First-principles data

r²SCAN+rVV10 run on Ag2MnP2S6 (C2/c) finished: mean on site force constant (Ag) = 61 N/m, mean on site force constant (Mn) = 74 N/m, mean on site force constant (P) = 356 N/m, mean on site force constant (S) = 155 N/m
DFT (r2SCAN) run on trigonal Sr3P6O6N8 (#147) finished: mean on site force constant (Sr) = 78 N/m, mean on site force constant (P) = 862 N/m, mean on site force constant (O) = 322 N/m, mean on site force constant (N) = 477 N/m
r²SCAN+rVV10 run on triclinic As2Te3O11 (#2) finished: mean on site force constant (As) = 741 N/m, mean on site force constant (Te) = 369 N/m, mean on site force constant (O) = 238 N/m
DFT (r2SCAN) run on Ta3Sb(PO4)6 (R3) finished: mean on site force constant (Ta) = 587 N/m, mean on site force constant (Sb) = 188 N/m, mean on site force constant (P) = 993 N/m, mean on site force constant (O) = 355 N/m
DFT (r2SCAN) run on chalcopyrite MgSiP2 (I-42d) finished: mean on site force constant (Mg) = 101 N/m, mean on site force constant (Si) = 242 N/m, mean on site force constant (P) = 189 N/m
r²SCAN+rVV10 run on monoclinic platinum(IV) sulfate (#12) finished: mean on site force constant (Pt) = 698 N/m, mean on site force constant (S) = 1133 N/m, mean on site force constant (O) = 371 N/m
r²SCAN+rVV10 run on orthorhombic Si2Te (#63) finished: mean on site force constant (Si) = 203 N/m, mean on site force constant (Te) = 113 N/m
r²SCAN+U run on rhombohedral SrMn(BO3)2 (#148) finished: mean on site force constant (Sr) = 108 N/m, mean on site force constant (Mn) = 478 N/m, mean on site force constant (B) = 592 N/m, mean on site force constant (O) = 335 N/m
DFT (r2SCAN) run on MgPtSc2O6 (R-3) finished: mean on site force constant (Mg) = 168 N/m, mean on site force constant (Pt) = 689 N/m, mean on site force constant (Sc) = 252 N/m, mean on site force constant (O) = 224 N/m
DFT (r2SCAN) run on monoclinic K2Cu2GeS4 (#13) finished: mean on site force constant (K) = 27 N/m, mean on site force constant (Cu) = 47 N/m, mean on site force constant (Ge) = 243 N/m, mean on site force constant (S) = 120 N/m
DFT (r2SCAN) run on Na5TlF8 (I-4) finished: mean on site force constant (Na) = 60 N/m, mean on site force constant (Tl) = 268 N/m, mean on site force constant (F) = 81 N/m
DFT (r2SCAN) run on SrDy2S4 (Pnma) finished: mean on site force constant (Sr) = 64 N/m, mean on site force constant (Dy) = 139 N/m, mean on site force constant (S) = 103 N/m
r²SCAN+rVV10 run on rhombohedral KErS2 (#166) finished: mean on site force constant (K) = 43 N/m, mean on site force constant (Er) = 142 N/m, mean on site force constant (S) = 104 N/m
r²SCAN+U run on VSF3 (P21/c) finished: mean on site force constant (V) = 341 N/m, mean on site force constant (S) = 196 N/m, mean on site force constant (F) = 126 N/m
DFT (r2SCAN) run on TaPd2 (Immm) finished: mean on site force constant (Ta) = 170 N/m, mean on site force constant (Pd) = 149 N/m
DFT (r2SCAN) run on BaSrZn2O2Te2 (P3m1) finished: mean on site force constant (Ba) = 96 N/m, mean on site force constant (Sr) = 80 N/m, mean on site force constant (Zn) = 120 N/m, mean on site force constant (O) = 128 N/m, mean on site force constant (Te) = 96 N/m
DFT (r2SCAN) run on hexagonal ZnWN2 (#186) finished: mean on site force constant (Zn) = 165 N/m, mean on site force constant (W) = 621 N/m, mean on site force constant (N) = 301 N/m
r²SCAN+rVV10 run on CdSe (R3m) finished: mean on site force constant (Cd) = 89 N/m, mean on site force constant (Se) = 118 N/m
DFT (r2SCAN) run on ZnSc2Se4 spinel finished: mean on site force constant (Zn) = 81 N/m, mean on site force constant (Sc) = 120 N/m, mean on site force constant (Se) = 111 N/m
DFT (r2SCAN) run on cubic TiRuRhGa (#216) finished: mean on site force constant (Ti) = 183 N/m, mean on site force constant (Ru) = 225 N/m, mean on site force constant (Rh) = 206 N/m, mean on site force constant (Ga) = 158 N/m
r²SCAN+rVV10 run on AgAuCl4 (C2/c) finished: mean on site force constant (Ag) = 36 N/m, mean on site force constant (Au) = 294 N/m, mean on site force constant (Cl) = 95 N/m
r²SCAN+rVV10 run on BiIn2Te4 (P4/nnc) finished: mean on site force constant (Bi) = 71 N/m, mean on site force constant (In) = 111 N/m, mean on site force constant (Te) = 86 N/m
r²SCAN+rVV10 run on formicaite (calcium formate) finished: mean on site force constant (Ca) = 129 N/m, mean on site force constant (H) = 215 N/m, mean on site force constant (C) = 932 N/m, mean on site force constant (O) = 422 N/m
DFT (r2SCAN) run on monoclinic MnSc2S4 (#12) finished: mean on site force constant (Mn) = 68 N/m, mean on site force constant (Sc) = 142 N/m, mean on site force constant (S) = 116 N/m